According to PET-OMAD-S (machine-learned potential), TlGaSeS [Fmmm] has a highest zone-centre vibration of the computed cell of 350.1 cm⁻¹.
At the SevenNet-0 (machine-learned potential) level, the indium gallium aluminum oxide In2GaAlO6 [Cm] shows a highest zone-centre vibration of the computed cell of 720.1 cm⁻¹.